Formula & Space group & System & Method & Remark & Result \\
\hline
ScAlO3 perovskite & Pnma & Sr substituting for Sc, 1 in 8 & DSH & doubtful: the k-mesh, or the interpolation on it, may be too coarse & calculated widest DOS gap near the Fermi level EF 6.523 eV; calculated highest occupied to lowest unoccupied eigenvalue gap 0.990 eV \\
CSc3 & Immm & - & hybrid DFT (HSE06) & - & N(E) within ~0.4 eV of EF 0.790 states/eV per atom; modulus of rigidity (Hill average) 50.20 GPa; Hill Young's modulus EH 122.6 GPa; Hill-averaged Poisson ratio 0.221; polycrystalline longitudinal elastic wave velocity vl 6.709 km/s; transverse acoustic velocity vT in polycrystalline form 4.014 km/s \\
WCl4 (tungsten tetrachloride) & C2/m & neutral Cl interstitial, Cl-rich environment, 40 atoms per supercell & optB88-vdW & doubtful: it includes the strain energy of another functional's geometry & defect formation enthalpy ΔHf 0.97 eV \\
ordered Cd0.2Mg0.4Zn0.4O & C2 & - & SCAN & - & optical absorption threshold at 10 per micron 3.200 eV; optical reflectance for 589 nm light 12.66 %; optical constant n at 589 nm 2.072; k (589 nm) 0.228; optical constant n at 193 nm 1.993; k (193 nm) 0.459 \\
ordered W0.5Mo0.5Ge & P-6m2 & - & PET-OMAD-S (machine-learned potential) & without LO-TO splitting & highest optical phonon frequency at Γ 311 cm^-1 \\
Ca5Sb3 & P6_3/mcm & substitutional In on the Sb site, substituted fraction x = 1/12 & DFT (LDA) & - & N(E) within ~0.4 eV of EF 0.338 states/eV per atom \\
AlBN2 & P3m1 & neutral N vacancy (next to 1 B), 36-atom cell & LAK & - & calculated widest DOS gap near the Fermi level EF 2.760 eV; calculated highest occupied to lowest unoccupied eigenvalue gap 1.459 eV \\
GaRh2Sc4 & R-3m & substitutional Al on the Ga site, substituted fraction x = 1/4 & DFT-PBEsol & - & substitutional energy 0.38 eV \\